HSE06 gives Sr3In3Sn2GeH3 in R3 (remark: doubtful: it includes the strain energy of another functional's geometry) a SrInGeH–SrInSnH mixing energy (P3m1 endmembers as reference) of 1.448 meV per atom.